LAK ΔSCF on r2SCAN geometries gives an In atom (with a share of the trapped electrons; neighbours O at 2.08, 2.11, 2.12 and 2.63 Å; nearest metal In at 2.68 Å; 3.21 Å from the defect) at interstitial H (charge -1; as a hydroxyl; nearest metals Ga at 2.5 Å, Zn at 2.7 Å, In at 3.0 Å, In at 3.2 Å and Zn at 3.6 Å) in amorphous InGaZnO4 (remark: not checked against measurements; a learned potential made the glass; metals trap two of the electrons, and in HSE06 such forms are almost never as stable as charge +1; includes a lasting rearrangement of the glass; without the cell's charged background, about 0.2 eV higher per unit of positive charge) an In 3d chemical shift in binding energy, referenced to the average of all In sites in the defect-free film of -0.43 eV.

LAK ΔSCF on r2SCAN geometries predicts that an In atom (with a share of the trapped electrons; neighbours O at 2.11, 2.11, 2.17 and 2.22 Å; nearest metal In at 3.11 Å; 1.99 Å from the defect) at an O vacancy (charge 0; the missing O was bonded to 4 In; nearest metals In at 2.0 Å, In at 2.0 Å, In at 2.4 Å, In at 2.7 Å and In at 4.0 Å) in amorphous In2O3 (remark: not checked against measurements; a learned potential made the glass; it may ionize in a larger cell) has an In 3d chemical shift in binding energy, referenced to the average of all In sites in the defect-free film of -0.47 eV.

HSE06 ΔSCF on r2SCAN geometries predicts that an In atom (neighbours O at 2.07, 2.07, 2.20, 2.23, 2.35 and 2.38 Å; nearest metal Zn at 3.21 Å; 2.74 Å from the defect) at interstitial H (charge +1; as a hydroxyl; nearest metals In at 2.6 Å, Zn at 2.6 Å, In at 2.7 Å, In at 3.1 Å and In at 3.2 Å) in a-InZnO (In:Zn = 2:1) (remark: not checked against measurements; a learned potential made the glass; includes a lasting rearrangement of the glass; without the cell's charged background, about 0.2 eV higher per unit of positive charge) has an In 3d chemical shift in binding energy, referenced to the average of all In sites in the defect-free film of 0.00 eV.

LAK ΔSCF on r2SCAN geometries gives an In atom (with a share of the trapped electrons; neighbours O at 2.09, 2.19, 2.26 and 2.32 Å; nearest metal Ga at 2.65 Å; 1.73 Å from the defect) at an O vacancy (charge 0; the missing O was bonded to 1 In and 2 Ga; nearest metals Ga at 1.5 Å, In at 1.7 Å, Ga at 2.9 Å, In at 3.0 Å and Zn at 3.2 Å) in amorphous In-Ga-Zn oxide (In:Ga:Zn = 4:2:3) (remark: not checked against measurements; a learned potential made the glass) an In 3d chemical shift in binding energy, referenced to the average of all In sites in the defect-free film of -0.41 eV.